1. Bi/1H-NbS₂ free-standing monolayer with one S2 double vacancy, both S atoms of a column removed (one Bi atom): rev-vdW-DF2 (remark: not checked against measurements) energy barrier for passing through the monolayer from the landing site 2.10 eV